Computed values

Within r2SCAN meta-GGA, SrBe2As2 (I4/mmm) is found to have an enthalpy of formation of -0.7 eV per atom.